Mg₅CdO₆ (space group P4/mmm) (lattice fixed to that of Mg₅ZnO₆) was studied in r2SCAN, where its theoretical lowest direct bandgap equals 4.308 eV.